1. Pt2B(0001) on top of cubic ZnS(110): r²SCAN+rVV10 shortest distance across 2.38 Å, interface dipole 0.44 eV
2. Nb3Os deposited on Si(001): r²SCAN with HSE06 band edges (remark: this method failed its lab check) electron barrier 0.27 eV, hole barrier 0.85 eV